Calculated properties

Calculations on the aqueous [Ni(OH)$_{3}$(H$_{2}$O)$_{3}$] complex (octahedral, doublet) with B3LYP-D4/C-PCM with no outer waters yield a highest harmonic wavenumber of 3825 cm-1.
Calculations on a Zn atom (bonded to 4 O; 3.66 Å from the defect) at an O vacancy (charge +2; the missing O was bonded to 1 In, 1 Ga and 2 Zn; nearest metals Zn at 1.9 Å, Ga at 2.0 Å, In at 2.0 Å, Zn at 2.7 Å and Zn at 3.7 Å) in amorphous In-Ga-Zn oxide (In:Ga:Zn = 2:1:1) with LAK on r²SCAN geometries (remark: such values missed their lab check; a learned potential made the glass; includes a lasting rearrangement of the glass) yield a quadrupole coupling C_Q of ⁶⁷Zn of 32.6 MHz.
Calculations on Ca replacing Al in alpha-Al$_{2}$O$_{3}$ (in its lowest form at each charge) with DD-r²SCAN (remark: not checked against measurements) yield a transition level above valence band (0/-1) of 1.93 eV, a pressure coefficient of the transition level's height above the valence band (0/-1) of 0 meV/GPa and a pressure coefficient of the transition level's depth below the conduction band (0/-1) of 50 meV/GPa.
Calculations on non-resonant production of the Ru⁺/Cl⁻ ion pair by electron impact on gaseous RuCl with CCSD(T)//ωB97X-D3(BJ) (remark: not checked against measurements; an atom's spin-orbit lowering may be too small) yield a thermochemical threshold energy at 0 K of 7.33 eV.